DFT results

- (11-20)-oriented rhombohedral In2Ti2N surface (R-3m, no. 166), d_slab = 10.9 Å: r2SCAN mean nearest-neighbour (NN) spacing 2.359 Å, z_max − z_min of the slab's atomic positions 9.817 Å, separation of the closest pair of atoms 1.936 Å
- monoclinic GaLa4Sb (C2/c, no. 15): rev-vdW-DF2 N(E) within ~0.4 eV of EF 1.154 states/eV per atom
- (11-20)-oriented hexagonal SnY2C surface (P63/mmc, no. 194), d_slab = 7.2 Å: PBEsol workfunction 2.40 eV
- orthorhombic molybdenum digermanide: LDA computed bandgap 0.00 eV [lab value: MoGe2 (phase not stated): band gap 0 eV (metallic, no gap)]
- scheelite-type hafnium germanate, iridium incorporated on the hafnium sublattice (Ir_Hf), 1 out of 10: TASK total magnetization of the cell 0.996 Bohr magnetons, maximum local spin moment 0.766 Bohr magnetons
- (10-10)-oriented hexagonal CoW surface (P63/mmc, no. 194), d_slab = 4.1 Å: PBEsol workfunction 4.67 eV
- hexagonal Cu4NiCa (P-6m2, no. 187), magnesium incorporated on the calcium sublattice (Mg_Ca), 16.7% Mg-doped: GAM N(E) within ~0.4 eV of EF 0.420 states/eV per atom
- TbNi2P2 (I4/mmm): mBEEF net magnetization 1.17 μ_B/atom
- cubic GaNi4Zr (F-43m, no. 216), neutral gallium vacancy defect (Vac_Ga), 24 atoms per supercell, pure elements as reference: SevenNet-0 (machine-learned potential) formation energy 1.93 eV
- tetragonal strontium titanium oxide (I4/mcm, no. 140), molybdenum incorporated on the titanium sublattice (Mo_Ti), 1 out of 8: r2SCAN+D3(BJ)-ATM substitution energy E_sub 4.25 eV
- HfRhNi4 (F-43m), Pt substituting for Rh, 1 in 4: HSE06 N(E) within ~0.4 eV of EF 0.598 states/eV per atom
- Ba3SiO5 (I4/mcm): HSE06 computed maximum gap around the Fermi energy 5.012 eV, computed energy gap between occupied and unoccupied states 5.012 eV